BaLa2TiO5 [Immm, No. 71] by HSE06 -> calculated min. direct gap 0.13 eV